Task: estimate the HSE06 result for GaAlIr2 [Fm-3m].
Answer: formation energy from the elements -0.88 eV/atom

Q: What does HSE06 give for Pd3Mo [Pm-3m] (remark: doubtful: it includes the strain energy of another functional's geometry)?
A: The formation energy from the elements is -0.02 eV/atom.

Q: What does r2SCAN give for K3MoO4 [I-43m]?
A: The formation energy from the elements is -1.94 eV/atom.

Task: estimate the PBEsol result for NbHf3O8 [Cmmm] (remark: doubtful: a missing or small moment may come from starting with too little spin, or none).
Answer: formation energy from the elements -3.20 eV/atom

Q: What does PBEsol give for In6AlAs6Bi [R3m]?
A: The formation energy from the elements is -0.14 eV/atom.

Q: What does PET-OMAD-S (machine-learned potential) give for V3GeC [Cmcm]?
A: The formation energy from the elements is -0.55 eV/atom.

Task: estimate the rev-vdW-DF2 result for SnTaHfSe6 [Cm].
Answer: formation energy from the elements -0.80 eV/atom

Q: What does MS0 give for NiCs2BrCl5 [I4mm] (remark: doubtful: it includes the strain energy of another functional's geometry)?
A: The formation energy from the elements is -1.33 eV/atom.

Task: estimate the r²SCAN+D3(BJ) result for Zr2Se3Te [P-6m2].
Answer: formation energy from the elements -1.28 eV/atom

Q: What does r2SCAN give for strontium superoxide (SrO4) [C2/c] (remark: doubtful: it includes the strain energy of another functional's geometry)?
A: The formation energy from the elements is -1.08 eV/atom.

Task: estimate the TM result for CoSn2Si2 [C2/m] (remark: doubtful: it includes the strain energy of another functional's geometry).
Answer: formation energy from the elements -0.04 eV/atom

Q: What does HSE06 give for Au5Mo3 [Pmm2]?
A: The formation energy from the elements is 0.21 eV/atom.

Task: estimate the LDA result for Bi2RuTiO8 [Amm2] (remark: doubtful: it includes the strain energy of another functional's geometry).
Answer: formation energy from the elements -1.98 eV/atom

Task: estimate the MACE-MPA-0 (machine-learned potential) result for Pt2Co5Ir [Amm2].
Answer: formation energy from the elements -0.04 eV/atom

Q: What does vdW-DF-cx give for AgNi2InSb [P3m1]?
A: The formation energy from the elements is 0.00 eV/atom.

Task: estimate the PBEsol result for Zn2AgZr [Fm-3m].
Answer: formation energy from the elements -0.20 eV/atom